compound; case; theory; remark; Al 2p3/2 chemical shift referenced to the substrate's own Al 2p3/2 line [eV]
amorphous Al2O3 with 7.2 OH per nm²; "surface Al atom (bonded to 5 O, and to O of the adsorbate; 1.9 Å below the adsorbate-free surface's top heavy atom) beside intact adsorbed tBuOH, coverage 0.90 per nm²"; PBEsol ΔSCF on r²SCAN+rVV10 geometries; "one small patch, and a learned potential made the glass; the surface is metastable, as it has a lower form"; 0.75